Calculated properties

Crystal	Space group	Case	measured	Theory	Remark	Electron effective mass [electron masses]
cubic BaO₃Ti	Pm-3m, #221	shear strain of +3.6% between the [110] and [001] directions	unstrained BaO3Ti (P4mm): electron mass = 6.5 m_e	mBJ	-	0.77
O₆SnSr₂Zr	P4/m, #83	-1% (110) biaxial strain	-	PBEsol	-	0.45
O₂Sn	P6₃/mmc, #194	-	O2Sn (P42/mnm): electron mass = 0.3 m_e (density-of-states)	PBE+D3(BJ)	-	0.26
Pb2ZrSnO6	R3m	+0.8% biaxial strain in the (0001) plane	-	LDA	-	0.34
CdS₂Zn	Pm, #6	-0.75% (001) biaxial strain	-	PBEsol	-	0.14
Ga3AlO6	R3	+0.8% biaxial strain in the (0001) plane	-	PBEsol	-	0.27
CdHgCl4	C2/m	-	-	PBE	-	0.42
Al₇GaP₈	Pm, #6	under uniaxial strain of +2% in the [010] direction	-	LDA	-	0.31
beta-GaN	-	-	electron mass = 0.15 m_e (zincblende, band edge)	RPBE	-	0.16
Cd₂SSe	Cm, #8	shear strain of +1.5% between the [100] and [010] directions	-	LDA	-	0.07
proustite Ag₃AsS₃	-	(0001) plane strained biaxially by -3.6%, remaining dimensions unchanged	-	TPSS	doubtful	0.47
Al₂InN₆Y₃	P3m1, #156	-	-	PBE	-	0.26
HfO₆Pb₂Ti	P4/mmm, #123	-	-	r²SCAN	doubtful	0.79
litharge (OPb)	-	(001) plane strained biaxially by +2.25%, remaining dimensions unchanged	-	vdW-DF-cx	-	0.34
Ge₅N₈Si	Pm, #6	-	-	RPBE	-	0.32
SrPbF4	R-3m	+2% biaxial strain in the (0001) plane	-	PBE	-	0.62